DFT results

tetragonal AgCu2SbS4 (space group I-42m), (1 1 2) facet by r²SCAN+rVV10 → surface formation energy 0.49 J/m²
monoclinic LiBe4In4Al5Si6N20 (space group Pc), (1 1 0) facet by DFT-r2SCAN (remark: perhaps lowered by a distortion) → surface formation energy 2.23 J/m²
cubic NbWMn2 (space group Fm-3m), (1 1 0) facet, no spin by DFT-r2SCAN → surface formation energy 2.75 J/m²
trigonal Mg3Co2Ru (space group P-3m1), (10-11) facet by DFT-PBEsol → surface formation energy 1.07 J/m²
tetragonal Ti2Co2In (space group P4/mbm), (1 1 1) facet by DFT-r2SCAN → surface formation energy 1.83 J/m²
cubic PaSc3Ir4Sb4 (space group P-43m), (1 1 1) facet by DFT-r2SCAN → surface formation energy 1.33 J/m²
tetragonal Li4SrLa3V6O18 (space group P4/mmm), (1 0 0) facet by DFT-r2SCAN → surface formation energy 1.07 J/m²
monoclinic Cu6B12O25 (space group C2), (0 0 1) facet by DFT-r2SCAN (remark: may be polar) → surface formation energy 0.95 J/m²
hexagonal barium hexagallate (BaGa12O19) (space group P63mc), (10-12) facet by DFT-r2SCAN (remark: may be polar) → surface formation energy 1.84 J/m²
rhombohedral Cr3TeSe2 (space group R-3m), (01-18) facet by r²SCAN+rVV10 → surface formation energy 0.68 J/m²
Pb2Ta2O7 (space group Ima2), (110) surface by DFT-r2SCAN → surface formation energy 0.84 J/m²
orthorhombic YPaOs (space group Pnma), (1 0 0) facet by DFT-r2SCAN → surface formation energy 1.50 J/m²